Calculated properties

Task: estimate the r2SCAN result for amorphous indium gallium zinc oxide (In:Ga:Zn = 2:1:3 in atomic ratio) with interstitial hydrogen (charge -1, with H bonded to Zn at 1.74 Å, In at 1.82 Å, and 2.49 Å from the nearest O) (remark: a learned potential made the glass; this method's wavenumbers just missed their lab check).
Answer: highest harmonic wavenumber of H 1707 cm-1 and Bader charge of H -0.44 e